With DFT-PBEsol, we obtain for diffusion of the pair of substitutional Al and a vacancy on Si sites along the (211) twin boundary in C11b WSi2 (remark: not checked against measurements) a segregation energy relative to the same defect in bulk WSi2 (negative = favourable) of -1.04 eV.